Within DFT (PBEsol), Ca₄La₂AlInO₂ (I4/mmm) is found to have a D(E) averaged from about 0.4 eV below to about 0.4 eV above EF of 0.368 states/eV per atom, a polycrystalline shear modulus in the Voigt-Reuss-Hill approximation of 42.68 GPa, a Hill-averaged Young's modulus of 103.8 GPa, a max. Γ phonon freq. (computed cell) of 315.9 cm-1, a VRH Poisson's ratio of 0.216 and a vL (polycrystal) of 5.187 km/s.